Cs2GeF2Br3Cl (No. 42) / AM05 (remark: doubtful: it includes the strain energy of another functional's geometry) / alloy formation enthalpy from the I4/mmm parent compounds Cs2GeF2Cl4 and Cs2GeF2Br4: 1.727 meV per atom